Crystal; Symmetry; Functional; Result
ScHf3Ir2; Pmc2_1; DFT-r2SCAN; "3d-projected local density of states at the Fermi level per eV per scandium atom 0.76; 5d-projected local density of states at the Fermi level per eV per hafnium atom 0.78; 5d-projected local density of states at the Fermi level per eV per iridium atom 0.21"
CrFeRh6; P4/mmm; DFT-r2SCAN; "3d-projected local density of states at the Fermi level per eV per chromium atom 0.88; 3d-projected local density of states at the Fermi level per eV per iron atom 0.54; 4d-projected local density of states at the Fermi level per eV per rhodium atom 0.74"
LaY3Co; Pm-3m; DFT-r2SCAN; "5d-projected local density of states at the Fermi level per eV per lanthanum atom 1.86; 4f-projected local density of states at the Fermi level per eV per lanthanum atom 0.15; 4d-projected local density of states at the Fermi level per eV per yttrium atom 0.84; 3d-projected local density of states at the Fermi level per eV per cobalt atom 0.65"
Ta5GaAlSn; Fmmm; DFT-r2SCAN; "5d-projected local density of states at the Fermi level per eV per tantalum atom 0.78; 4s-projected local density of states at the Fermi level per eV per gallium atom 0.018; 4p-projected local density of states at the Fermi level per eV per gallium atom 0.16; 3p-projected local density of states at the Fermi level per eV per aluminum atom 0.14; 5s-projected local density of states at the Fermi level per eV per tin atom 0.021; 5p-projected local density of states at the Fermi level per eV per tin atom 0.13"